Relaxed structures from a DFT study of interstitial O near the interface of amorphous HfO2 on monolayer MoS2

They can include metastable forms and reference structures, such as a clean host or a free molecule. Learned potentials proposed many of the starting structures, and made any amorphous part.

A periodic cell (H8Hf46Mo16O97S32, charge -2), relaxed in r2SCAN+rVV10:
199
Lattice="12.6898 0 0 0 10.9897 0 0 0 19.6023" pbc="T T T"
S 11.098 6.979 1.446
S 0.022 9.743 1.442
S 9.509 9.76 1.449
S 1.597 1.513 1.489
S 4.734 1.524 1.525
S 7.887 1.509 1.458
S 11.109 1.513 1.456
S 0.012 4.245 1.481
S 9.512 4.238 1.472
S 6.305 4.262 1.513
S 1.598 6.994 1.503
S 7.887 6.998 1.492
S 3.184 9.761 1.512
S 6.321 9.763 1.53
S 3.17 4.266 1.554
S 4.724 7.027 1.567
Mo 9.506 0.593 2.991
Mo 12.681 0.579 3.013
Mo 7.92 3.342 3.021
Mo 11.1 3.334 3.032
Mo 9.501 6.082 3.011
Mo 12.681 6.081 3.032
Mo 1.581 8.831 3.041
Mo 7.929 8.839 3.039
Mo 11.104 8.83 2.984
Mo 3.154 0.598 3.075
Mo 6.332 0.603 3.07
Mo 1.571 3.333 3.073
Mo 4.749 3.341 3.099
Mo 3.158 6.093 3.107
Mo 6.329 6.092 3.078
Mo 4.75 8.848 3.099
S 11.073 7.008 4.546
S 1.531 1.486 4.596
S 4.746 1.502 4.648
S 7.957 1.518 4.561
S 11.071 1.482 4.569
S 6.363 4.253 4.626
S 9.51 4.257 4.582
S 12.66 4.26 4.606
S 1.549 7.01 4.626
S 7.942 7.011 4.601
S 12.672 9.733 4.558
S 3.14 9.754 4.636
S 6.364 9.761 4.634
S 9.536 9.75 4.558
S 3.154 4.248 4.663
S 4.759 7.01 4.66
H 7.727 0.673 7.042
H 11.203 7.354 7.04
O 6.771 0.942 7.06
O 2.323 1.896 7.196
H 9.476 3.399 7.227
O 12.017 2.532 7.273
O 11.929 10.563 7.275
H 6.268 5.487 7.409
O 12.1 7.42 7.39
O 6.737 6.329 7.53
O 3.519 6.589 7.519
O 9.161 10.838 7.455
O 1.486 4.687 7.586
Hf 10.709 1.072 7.66
O 5.215 3.919 7.68
O 9.202 2.808 7.948
O 4.26 9.739 7.919
O 1.841 9.633 8.001
Hf 3.485 4.715 8.202
Hf 0.944 2.773 8.312
Hf 2.921 0.419 8.369
O 10.986 4.934 8.394
Hf 12.586 9.192 8.448
O 4.803 1.214 8.493
Hf 6.402 2.552 8.543
O 7.413 9.032 8.491
Hf 5.992 10.516 8.512
Hf 0.053 5.755 8.594
Hf 3.23 8.103 8.694
O 1.259 7.4 9.114
O 0.917 1.053 9.329
Hf 7.102 7.137 9.261
Hf 9.043 10.068 9.349
O 7.485 0.793 9.4
O 8.985 6.316 9.446
O 10.605 8.756 9.391
O 2.906 3.143 9.502
O 7.419 4.192 9.488
O 10.548 0.601 9.569
Hf 9.519 4.308 9.609
O 5.13 7.718 9.593
O 0.626 4.192 10.001
O 3.478 5.543 10.078
O 2.99 0.092 10.352
O 12.088 6.475 10.443
O 0.366 9.598 10.406
O 5.83 2.511 10.529
O 11.069 3.123 10.606
O 5.688 10.493 10.578
O 8.341 8.468 10.818
Hf 10.1 7.284 10.907
O 2.995 8.193 10.851
O 6.504 6.121 11.069
Hf 1.06 0.417 11.232
O 8.499 2.645 11.156
Hf 0.822 7.81 11.206
Hf 2.673 3.969 11.308
Hf 4.577 6.716 11.348
O 8.787 10.876 11.333
Hf 6.921 0.992 11.388
Hf 10.199 1.514 11.38
O 10.164 5.275 11.413
Hf 6.773 4.083 11.495
Hf 12.078 4.628 11.654
Hf 4.004 10.044 11.728
O 1.385 5.504 11.971
O 1.648 2.253 12.075
O 11.541 8.178 12.129
O 4.731 4.435 12.156
O 11.958 0.698 12.281
O 5.236 8.477 12.416
O 2.049 10.199 12.528
Hf 8.186 9.267 12.717
O 4.539 0.502 12.934
O 8.087 4.652 13.043
O 9.18 7.352 12.98
O 6.703 2.423 13.056
O 1.383 7.859 13.087
O 7.061 10.834 13.178
O 3.655 6.554 13.27
O 9.733 1.627 13.373
O 12.202 3.545 13.387
O 9.876 9.775 13.538
O 2.663 3.993 13.606
O 12.103 6.11 13.688
Hf 1.688 6.037 14.018
Hf 10.969 7.9 14.039
Hf 1.223 2.561 14.129
Hf 11.1 0.287 14.182
Hf 8.435 2.979 14.244
O 5.927 5.952 14.211
Hf 4.994 7.79 14.313
Hf 5.795 0.856 14.406
Hf 4.52 4.469 14.371
Hf 7.972 6.247 14.379
O 7.139 8.3 14.405
Hf 1.54 9.424 14.391
O 12.179 9.519 14.592
O 1.62 0.51 14.676
O 3.488 9.079 14.857
O 4.667 2.483 15.063
O 9.914 6.158 15.143
Hf 11.466 4.742 15.194
O 0.835 4.508 15.326
O 12.359 1.721 15.367
O 1.325 7.489 15.424
O 7.434 1.746 15.512
O 10.084 3.242 15.482
O 7.742 4.491 15.507
O 3.28 5.648 15.531
O 5.645 10.258 15.649
O 10.093 0.498 15.858
O 9.802 8.705 15.919
O 2.182 2.563 16.1
O 11.911 6.514 16.441
O 5.176 7.764 16.356
O 7.767 6.892 16.483
O 5.219 4.443 16.597
Hf 7.031 8.863 16.572
Hf 1.207 0.688 16.724
O 1.573 9.644 16.675
Hf 3.832 9.471 16.858
Hf 4.163 2.451 17.048
Hf 11.141 2.056 17.05
Hf 10.086 7.094 17.11
O 11.751 4.051 17.181
O 7.991 10.499 17.222
O 3.28 0.501 17.278
Hf 1.148 3.951 17.292
Hf 7.122 5.029 17.311
Hf 0.75 7.694 17.267
O 11.999 0.094 17.435
Hf 3.722 5.929 17.449
Hf 10.177 10.157 17.407
Hf 7.676 1.53 17.474
O 3.003 7.866 17.813
O 5.729 1.556 17.873
O 1.541 5.884 17.885
O 11.525 8.446 17.946
O 0.48 2.183 18.023
O 7.763 3.406 18.144
O 3.17 3.947 18.063
O 5.589 9.384 18.146
O 9.671 1.255 18.222
O 9.099 5.629 18.221
O 8.864 8.463 18.284
O 5.595 6.058 18.506
H 5.804 10.238 18.548
H 9.481 4.836 18.614
H 5.746 6.904 18.947
H 8.698 8.222 19.201

A periodic cell (H8Hf46Mo16O97S32), relaxed in r2SCAN+rVV10:
199
Lattice="12.6898 0 0 0 10.9897 0 0 0 19.6023" pbc="T T T"
S 4.308 1.546 1.535
S 5.906 4.277 1.534
S 1.161 7.023 1.518
S 4.317 7.038 1.534
S 7.508 7.028 1.524
S 10.681 7.015 1.521
S 2.751 9.795 1.524
S 5.91 9.786 1.544
S 9.089 9.812 1.537
S 12.267 9.797 1.513
S 1.149 1.536 1.56
S 7.503 1.542 1.576
S 10.684 1.552 1.593
S 2.73 4.269 1.56
S 9.115 4.269 1.566
S 12.263 4.263 1.562
Mo 2.738 0.626 3.108
Mo 5.879 0.614 3.102
Mo 9.097 0.612 3.134
Mo 12.267 0.61 3.119
Mo 1.156 3.359 3.131
Mo 4.33 3.366 3.104
Mo 7.497 3.403 3.108
Mo 2.747 6.115 3.091
Mo 5.911 6.119 3.079
Mo 9.091 6.115 3.091
Mo 12.271 6.115 3.09
Mo 1.165 8.858 3.066
Mo 4.331 8.866 3.09
Mo 7.5 8.864 3.077
Mo 10.681 8.858 3.061
Mo 10.684 3.376 3.151
S 7.451 1.556 4.598
S 1.173 7.036 4.641
S 4.336 7.037 4.641
S 7.498 7.042 4.635
S 10.672 7.037 4.627
S 9.091 9.732 4.629
S 12.273 9.735 4.617
S 2.738 9.768 4.647
S 1.152 1.516 4.674
S 4.318 1.537 4.672
S 10.673 1.522 4.702
S 2.762 4.291 4.67
S 5.907 4.311 4.655
S 9.081 4.308 4.684
S 12.277 4.312 4.686
S 5.917 9.768 4.66
O 7.396 1.582 6.108
H 8.452 0.079 6.986
H 11.276 7.384 7.029
O 2.533 1.961 7.198
H 9.206 3.321 7.191
O 12.162 2.573 7.309
O 11.998 10.627 7.289
O 9.303 10.765 7.323
H 6.352 5.372 7.423
O 12.178 7.455 7.369
O 6.742 6.256 7.54
Hf 10.853 1.172 7.604
O 1.656 4.722 7.604
O 3.694 6.588 7.596
O 5.363 3.825 7.74
O 4.347 9.729 7.799
O 9.159 2.764 7.986
O 1.951 9.707 7.971
Hf 3.135 0.447 8.306
O 5.184 1.024 8.265
Hf 1.125 2.81 8.337
Hf 3.653 4.703 8.251
O 11.075 4.947 8.348
O 7.608 8.947 8.447
Hf 0.014 9.222 8.42
Hf 6.631 2.512 8.554
Hf 0.156 5.767 8.563
Hf 3.303 8.163 8.64
Hf 6.008 10.151 8.844
O 1.35 7.449 9.063
O 7.556 0.609 9.181
Hf 7.256 7.019 9.236
O 1.085 1.066 9.294
O 9.15 6.367 9.419
O 10.753 8.779 9.393
Hf 9.165 10.012 9.375
O 10.592 0.623 9.485
O 7.531 4.309 9.498
O 3.047 3.155 9.552
Hf 9.657 4.335 9.598
O 5.344 8.046 9.572
O 0.673 4.212 9.915
O 3.727 5.533 10.126
O 3.207 0.113 10.31
O 12.233 6.492 10.435
O 0.493 9.641 10.367
O 6.016 2.477 10.455
O 11.19 3.134 10.57
O 3.11 8.234 10.777
O 8.485 8.489 10.823
O 5.841 10.534 10.773
Hf 10.255 7.292 10.93
O 8.626 2.605 11.008
O 6.552 6.163 11.044
Hf 1.209 0.464 11.189
Hf 0.929 7.864 11.182
Hf 10.371 1.517 11.324
Hf 4.673 6.902 11.304
O 8.922 10.882 11.284
Hf 7.16 1.026 11.39
Hf 2.954 3.964 11.406
O 10.306 5.282 11.385
Hf 6.886 4.102 11.497
Hf 12.246 4.627 11.628
Hf 4.082 10.128 11.844
O 1.554 5.428 11.954
O 1.832 2.262 12.071
O 11.685 8.209 12.12
O 12.106 0.715 12.218
O 4.917 4.241 12.226
O 5.306 8.55 12.467
O 2.125 10.203 12.492
Hf 8.308 9.26 12.736
O 6.895 2.393 13.002
O 8.221 4.643 13.006
O 9.325 7.352 12.971
O 1.557 7.851 13.042
O 4.569 0.564 13.051
O 3.812 6.518 13.15
O 7.187 10.846 13.156
O 9.857 1.644 13.302
O 12.362 3.542 13.361
O 10.002 9.791 13.51
O 2.83 3.99 13.652
O 12.252 6.118 13.652
Hf 1.84 6.037 13.99
Hf 11.109 7.903 14.048
Hf 11.232 0.311 14.144
Hf 1.378 2.555 14.126
O 6.076 5.927 14.183
Hf 8.587 2.987 14.252
Hf 5.095 7.728 14.326
Hf 5.948 0.851 14.42
Hf 4.69 4.441 14.414
Hf 8.112 6.248 14.374
O 7.253 8.285 14.382
Hf 1.658 9.417 14.384
O 12.306 9.543 14.552
O 1.764 0.503 14.662
O 3.615 9.063 14.83
O 4.851 2.481 15.108
O 10.055 6.145 15.122
Hf 11.622 4.746 15.167
O 12.502 1.724 15.34
O 0.993 4.523 15.313
O 10.237 3.24 15.446
O 1.429 7.495 15.384
O 7.582 1.757 15.507
O 7.875 4.498 15.497
O 3.482 5.767 15.474
O 5.775 10.262 15.644
O 10.236 0.503 15.816
O 9.976 8.687 15.882
O 2.328 2.561 16.093
O 12.047 6.513 16.413
O 5.31 7.765 16.354
O 7.914 6.904 16.47
O 5.351 4.474 16.59
Hf 7.15 8.868 16.569
O 1.702 9.642 16.642
Hf 1.343 0.686 16.708
Hf 3.96 9.478 16.838
Hf 11.284 2.057 17.028
Hf 4.3 2.431 17.076
Hf 10.231 7.084 17.102
O 11.893 4.052 17.151
Hf 0.886 7.694 17.248
O 8.138 10.496 17.172
O 3.409 0.497 17.281
Hf 1.29 3.951 17.28
Hf 7.255 5.043 17.313
O 12.134 0.093 17.407
Hf 3.865 5.952 17.44
Hf 10.322 10.153 17.362
Hf 7.812 1.528 17.473
O 3.13 7.882 17.795
O 5.868 1.534 17.893
O 1.689 5.887 17.854
O 11.675 8.435 17.93
O 0.611 2.184 18.003
O 3.315 3.959 18.046
O 7.878 3.409 18.132
O 5.723 9.403 18.128
O 9.804 1.252 18.191
O 9.23 5.629 18.22
O 9.036 8.48 18.273
O 5.725 6.075 18.515
H 5.92 10.272 18.508
H 9.606 4.832 18.61
H 5.891 6.903 18.983
H 8.918 8.277 19.206

A periodic cell (H8Hf46Mo16O97S32), relaxed in r2SCAN+rVV10:
199
Lattice="12.6898 0 0 0 10.9897 0 0 0 19.6023" pbc="T T T"
S 1.088 1.609 1.549
S 4.249 1.619 1.521
S 2.667 4.34 1.545
S 5.844 4.347 1.522
S 1.099 7.093 1.503
S 4.258 7.108 1.515
S 7.447 7.094 1.508
S 10.622 7.081 1.51
S 2.688 9.868 1.507
S 5.843 9.866 1.526
S 9.025 9.888 1.518
S 12.206 9.872 1.495
S 7.441 1.621 1.563
S 10.624 1.632 1.584
S 9.058 4.342 1.561
S 12.199 4.334 1.556
Mo 1.103 8.931 3.049
Mo 10.624 8.927 3.04
Mo 2.678 0.699 3.093
Mo 5.821 0.692 3.091
Mo 9.034 0.696 3.118
Mo 12.206 0.682 3.108
Mo 1.096 3.431 3.121
Mo 4.268 3.439 3.09
Mo 10.624 3.449 3.149
Mo 7.435 3.478 3.096
Mo 2.687 6.187 3.075
Mo 5.849 6.19 3.064
Mo 9.03 6.188 3.082
Mo 12.212 6.186 3.082
Mo 4.268 8.939 3.071
Mo 7.428 8.933 3.053
S 7.391 1.645 4.595
S 5.842 4.385 4.643
S 1.116 7.109 4.626
S 4.273 7.111 4.625
S 7.431 7.117 4.62
S 10.614 7.113 4.617
S 2.678 9.841 4.631
S 5.853 9.84 4.641
S 9.02 9.804 4.583
S 12.21 9.805 4.599
S 1.096 1.587 4.662
S 4.257 1.61 4.659
S 10.61 1.586 4.697
S 2.701 4.364 4.655
S 9.016 4.383 4.678
S 12.219 4.383 4.681
O 7.344 1.708 6.094
H 8.922 10.123 6.714
H 11.283 7.365 7.047
O 2.535 1.935 7.203
H 9.182 3.293 7.193
O 12.146 2.523 7.316
O 12.041 10.628 7.292
H 6.369 5.346 7.409
O 12.188 7.443 7.375
O 9.32 10.676 7.391
O 6.779 6.223 7.518
Hf 10.824 1.132 7.587
O 1.662 4.69 7.605
O 3.709 6.551 7.603
O 5.379 3.8 7.753
O 4.371 9.707 7.804
O 9.148 2.743 7.993
O 1.976 9.688 7.978
Hf 3.157 0.429 8.315
O 5.213 0.999 8.257
Hf 1.115 2.778 8.335
Hf 3.663 4.665 8.261
O 11.094 4.925 8.344
Hf 0.034 9.213 8.422
Hf 6.662 2.481 8.541
O 7.638 8.899 8.452
Hf 0.174 5.747 8.567
Hf 3.325 8.137 8.637
Hf 6.042 10.125 8.834
O 1.368 7.43 9.063
O 7.571 0.581 9.218
Hf 7.274 6.961 9.233
O 1.099 1.044 9.303
O 9.18 6.352 9.421
O 10.78 8.758 9.418
Hf 9.176 9.974 9.411
O 10.57 0.615 9.473
O 7.552 4.308 9.501
O 3.053 3.123 9.559
Hf 9.679 4.316 9.599
O 5.369 8.005 9.562
O 0.679 4.187 9.91
O 3.751 5.496 10.137
O 3.223 0.1 10.319
O 6.041 2.457 10.448
O 12.256 6.468 10.445
O 0.512 9.624 10.371
O 11.207 3.11 10.572
O 3.132 8.214 10.77
O 8.503 8.462 10.842
O 5.849 10.497 10.764
Hf 10.279 7.268 10.942
O 8.64 2.588 11.013
O 6.569 6.134 11.055
Hf 1.227 0.445 11.195
Hf 0.949 7.849 11.182
Hf 10.382 1.498 11.328
Hf 4.694 6.884 11.298
O 8.942 10.862 11.311
Hf 7.167 0.995 11.386
Hf 2.985 3.931 11.417
O 10.327 5.257 11.388
Hf 6.91 4.072 11.499
Hf 12.268 4.599 11.63
Hf 4.099 10.107 11.847
O 1.576 5.386 11.959
O 1.85 2.237 12.081
O 11.71 8.187 12.131
O 12.118 0.69 12.217
O 4.942 4.194 12.24
O 5.317 8.524 12.472
O 2.14 10.175 12.494
Hf 8.329 9.236 12.751
O 4.588 0.548 13.046
O 6.918 2.364 13.007
O 8.243 4.618 13.014
O 9.351 7.327 12.983
O 1.584 7.821 13.04
O 3.833 6.482 13.143
O 7.191 10.812 13.156
O 9.88 1.625 13.308
O 12.38 3.516 13.367
O 10.023 9.766 13.525
O 2.852 3.962 13.663
O 12.273 6.092 13.656
Hf 1.861 6.008 13.99
Hf 11.252 0.288 14.146
Hf 1.397 2.531 14.133
Hf 11.133 7.877 14.058
O 6.097 5.898 14.189
Hf 8.606 2.962 14.257
Hf 5.107 7.693 14.326
Hf 5.966 0.828 14.421
Hf 4.713 4.411 14.416
Hf 8.133 6.222 14.38
O 7.268 8.259 14.386
Hf 1.679 9.39 14.385
O 12.328 9.519 14.56
O 1.784 0.478 14.665
O 3.637 9.041 14.831
O 4.87 2.454 15.117
O 10.074 6.118 15.131
Hf 11.642 4.721 15.17
O 12.522 1.698 15.346
O 1.013 4.499 15.319
O 1.451 7.469 15.384
O 7.6 1.731 15.511
O 10.256 3.215 15.454
O 7.894 4.473 15.505
O 3.509 5.751 15.472
O 5.793 10.246 15.655
O 10.256 0.478 15.82
O 9.994 8.663 15.89
O 2.347 2.535 16.1
O 12.068 6.492 16.411
O 5.329 7.742 16.352
O 7.933 6.881 16.477
O 5.369 4.448 16.599
Hf 7.168 8.844 16.566
O 1.724 9.618 16.644
Hf 1.362 0.661 16.712
Hf 3.982 9.455 16.838
Hf 11.302 2.033 17.031
Hf 4.318 2.405 17.084
Hf 10.253 7.06 17.108
O 11.911 4.029 17.157
Hf 0.908 7.671 17.248
O 8.157 10.469 17.18
O 3.427 0.471 17.288
Hf 1.309 3.927 17.285
Hf 7.272 5.021 17.317
O 12.154 0.069 17.413
Hf 3.883 5.928 17.441
Hf 10.342 10.129 17.367
Hf 7.83 1.503 17.477
O 3.15 7.859 17.795
O 5.887 1.51 17.904
O 1.708 5.864 17.857
O 11.701 8.409 17.934
O 0.628 2.159 18.008
O 7.895 3.386 18.137
O 3.334 3.935 18.052
O 5.746 9.362 18.134
O 9.822 1.228 18.195
O 9.252 5.604 18.223
O 9.067 8.457 18.285
O 5.74 6.069 18.516
H 5.947 10.227 18.523
H 9.629 4.8 18.598
H 5.903 6.919 18.945
H 8.949 8.247 19.217

A periodic cell (H8Hf46Mo16O97S32, charge +1, net moment 1 μB), relaxed in r2SCAN+rVV10:
199
Lattice="12.6898 0 0 0 10.9897 0 0 0 19.6023" pbc="T T T"
S 4.312 1.539 1.546
S 5.91 4.277 1.541
S 1.169 7.013 1.542
S 7.512 7.023 1.535
S 10.687 7.011 1.536
S 2.756 9.784 1.546
S 9.097 9.802 1.546
S 12.274 9.784 1.529
S 1.157 1.528 1.571
S 7.507 1.537 1.587
S 10.69 1.543 1.598
S 2.738 4.264 1.577
S 9.118 4.268 1.57
S 12.271 4.257 1.576
S 4.324 7.03 1.552
S 5.914 9.774 1.556
Mo 2.743 0.62 3.122
Mo 5.882 0.606 3.106
Mo 9.105 0.605 3.135
Mo 12.272 0.603 3.128
Mo 1.163 3.348 3.145
Mo 4.339 3.359 3.115
Mo 7.501 3.402 3.108
Mo 2.755 6.106 3.111
Mo 5.919 6.114 3.091
Mo 9.095 6.11 3.098
Mo 12.272 6.106 3.106
Mo 1.169 8.847 3.087
Mo 4.337 8.857 3.106
Mo 7.507 8.861 3.087
Mo 10.686 8.854 3.075
Mo 10.686 3.369 3.152
S 7.459 1.555 4.596
S 7.506 7.038 4.644
S 10.673 7.029 4.636
S 9.095 9.735 4.638
S 12.274 9.734 4.625
S 1.16 1.509 4.681
S 4.328 1.53 4.678
S 10.675 1.517 4.7
S 2.77 4.277 4.678
S 5.919 4.303 4.662
S 9.083 4.301 4.685
S 12.275 4.297 4.69
S 1.175 7.022 4.655
S 4.348 7.028 4.655
S 2.747 9.761 4.658
S 5.926 9.767 4.667
O 7.399 1.586 6.101
H 8.45 0.122 7.017
H 11.226 7.382 7.103
O 2.524 1.957 7.171
H 9.235 3.323 7.195
O 12.167 2.569 7.277
O 11.99 10.618 7.262
O 9.306 10.779 7.316
H 6.356 5.373 7.429
O 12.155 7.456 7.358
O 6.75 6.259 7.525
Hf 10.861 1.172 7.626
O 1.653 4.727 7.586
O 3.688 6.596 7.577
O 5.358 3.831 7.73
O 4.343 9.735 7.788
O 9.178 2.757 7.983
O 1.945 9.713 7.953
Hf 3.651 4.711 8.247
Hf 3.13 0.45 8.3
O 5.177 1.029 8.258
Hf 1.121 2.815 8.327
O 11.069 4.95 8.335
O 7.606 8.952 8.44
Hf 0.009 9.223 8.414
Hf 6.62 2.516 8.564
Hf 0.151 5.769 8.559
Hf 3.298 8.169 8.631
Hf 6.004 10.154 8.84
O 1.342 7.458 9.046
O 7.552 0.614 9.172
Hf 7.255 7.024 9.231
O 1.074 1.071 9.28
O 9.146 6.367 9.415
O 10.748 8.774 9.381
Hf 9.163 10.01 9.377
O 10.608 0.607 9.495
O 3.038 3.154 9.532
O 7.529 4.304 9.491
Hf 9.655 4.335 9.595
O 5.34 8.051 9.56
O 0.662 4.212 9.896
O 3.726 5.531 10.119
O 3.199 0.115 10.301
O 12.233 6.493 10.431
O 0.486 9.646 10.357
O 6.006 2.48 10.458
O 11.187 3.13 10.561
O 3.104 8.234 10.766
O 8.484 8.491 10.817
O 5.835 10.539 10.767
Hf 10.254 7.29 10.928
O 8.621 2.606 11.008
O 6.547 6.165 11.033
Hf 1.2 0.468 11.181
Hf 0.925 7.871 11.176
Hf 10.367 1.518 11.33
Hf 4.668 6.907 11.297
O 8.918 10.885 11.28
Hf 7.156 1.029 11.393
Hf 2.959 3.957 11.404
O 10.306 5.279 11.379
Hf 6.885 4.106 11.497
Hf 12.246 4.623 11.624
Hf 4.078 10.134 11.84
O 1.556 5.414 11.945
O 1.828 2.264 12.061
O 11.682 8.213 12.114
O 12.104 0.716 12.222
O 4.917 4.243 12.223
O 5.299 8.553 12.46
O 2.117 10.205 12.482
Hf 8.307 9.261 12.734
O 4.566 0.57 13.045
O 6.892 2.396 13.002
O 8.218 4.646 13.007
O 9.324 7.353 12.967
O 1.554 7.849 13.033
O 3.811 6.519 13.145
O 7.183 10.846 13.154
O 9.854 1.645 13.305
O 12.358 3.538 13.356
O 9.999 9.793 13.513
O 2.832 3.985 13.646
O 12.25 6.115 13.641
Hf 1.84 6.034 13.981
Hf 11.11 7.903 14.044
Hf 11.23 0.312 14.148
Hf 1.377 2.554 14.122
O 6.074 5.928 14.185
Hf 8.585 2.99 14.255
Hf 5.092 7.73 14.321
Hf 5.945 0.855 14.417
Hf 4.69 4.439 14.412
Hf 8.11 6.251 14.374
O 7.25 8.288 14.379
Hf 1.658 9.418 14.377
O 12.305 9.542 14.554
O 1.762 0.504 14.659
O 3.617 9.07 14.824
O 4.852 2.483 15.113
O 10.052 6.147 15.12
Hf 11.621 4.747 15.159
O 12.502 1.724 15.344
O 0.991 4.522 15.306
O 10.236 3.241 15.448
O 1.438 7.494 15.376
O 7.579 1.759 15.508
O 7.874 4.501 15.502
O 3.48 5.761 15.472
O 5.776 10.27 15.65
O 10.233 0.508 15.824
O 9.973 8.693 15.887
O 2.329 2.562 16.093
O 12.047 6.523 16.395
O 5.309 7.769 16.351
O 7.912 6.91 16.474
O 5.349 4.476 16.601
Hf 7.149 8.876 16.561
O 1.704 9.643 16.638
Hf 1.342 0.687 16.706
Hf 3.957 9.479 16.833
Hf 11.284 2.062 17.029
Hf 4.298 2.431 17.079
O 11.892 4.058 17.15
Hf 10.231 7.084 17.097
Hf 0.888 7.696 17.237
O 8.138 10.499 17.189
O 3.407 0.498 17.287
Hf 1.289 3.954 17.274
Hf 7.25 5.05 17.314
O 12.134 0.096 17.414
Hf 3.863 5.951 17.435
Hf 10.323 10.153 17.364
Hf 7.812 1.534 17.471
O 3.131 7.883 17.799
O 5.869 1.536 17.906
O 1.686 5.889 17.855
O 11.68 8.43 17.936
O 0.611 2.188 18.008
O 7.87 3.416 18.145
O 3.313 3.959 18.055
O 5.722 9.404 18.133
O 9.803 1.262 18.203
O 9.233 5.635 18.232
O 9.046 8.479 18.283
O 5.72 6.099 18.527
H 5.922 10.285 18.488
H 9.612 4.818 18.576
H 5.88 6.976 18.898
H 8.929 8.252 19.21
